A recoiling N atom in GaN in P63mc (wurtzite structure, bonded to 4 Ga, 192-atom cell at 0 K, kicked about 3° off [10-10], 59° from pointing at a bonded neighbour, on a line that passes 0.5 Å from the Ga atom 3.7 Å ahead, one trajectory after a recoil of 20.6 eV) was studied in r²SCAN molecular dynamics, where its PE at 292.6 fs, referenced to the perfect lattice equals 13.43 eV and its PE at 439.21 fs, referenced to the perfect lattice equals 12.48 eV.
A recoiling P atom in GaP in F-43m (bonded to 4 Ga, 144-atom cell at 0 K, kicked about 3° off [110], 33° from pointing at a bonded neighbour, on a line that passes 0.2 Å from the P atom 3.9 Å ahead, one trajectory after a recoil of 15.7 eV) was studied in r²SCAN (remark: not checked against measurements), where its highest potential energy of any trajectory frame, referenced to the ideal crystal equals 13.25 eV.
The N knock-on in boron nitride in F-43m (bonded to 4 B, 184-atom cell at 0 K, kicked along [-0.08 -1 -0.75], 33° from pointing at a bonded neighbour, on a line that passes 0.4 Å from the N atom 2.5 Å ahead, one trajectory after a recoil of 32.6 eV) was studied in PBEsol on r²SCAN geometries (remark: not checked against measurements), where its highest potential energy of any trajectory frame, referenced to the ideal crystal equals 24.85 eV.
Within RPBE on r²SCAN geometries, the O knock-on in hafnia (monoclinic baddeleyite structure, axes a < b < c, β = 99°, bonded to 3 Hf, 192-atom cell at 0 K, kicked about 3° off [-100], 59° from pointing at a bonded neighbour, on a line that passes 1.0 Å from the Hf atom 3.4 Å ahead, one trajectory after a recoil of 42.8 eV) (remark: not checked against measurements; the pseudopotentials are a few % off in the closest collision) is found to have a highest potential energy of any trajectory frame, referenced to the ideal crystal of 33.76 eV.
The Sb knock-on in gallium antimonide in F-43m (bonded to 4 Ga, 144-atom cell at 0 K, kicked along [-0.2 -1 -0.57], 29° from pointing at a bonded neighbour, on a line that passes 1.3 Å from the Ga atom 2.3 Å ahead, one trajectory after a recoil of 14.3 eV) was studied in r²SCAN (remark: not checked against measurements), where its highest potential energy of any trajectory frame, referenced to the ideal crystal equals 11.59 eV.
The C knock-on in silicon carbide in P6_3mc (4H polytype, on one of the polytype's inequivalent sites, bonded to 4 Si, 192-atom cell at 0 K, kicked along [0.45 0.55 -1 0.12], 26° from pointing at a bonded neighbour, on a line that passes 0.8 Å from the C atom 3.0 Å ahead, one trajectory after a recoil of 51.4 eV) was studied in r²SCAN molecular dynamics, where its PE at 271.04 fs, referenced to the perfect lattice equals 24.48 eV.
The O knock-on in IGZO (layered, Ga/Zn-ordered structure, axes b < a < c, bonded to 2 Ga and 2 Zn, 182-atom cell at 0 K, kicked along [0.08 1 0.03], 40° from pointing at a bonded neighbour, on a line that passes 0.6 Å from the O atom 3.2 Å ahead, one trajectory after a recoil of 17.2 eV) was studied in r²SCAN (remark: not checked against measurements; may be off, as a trajectory didn't conserve energy well; may depend on the k-points and the cell's size), where its highest potential energy of any trajectory frame, referenced to the ideal crystal equals 13.08 eV.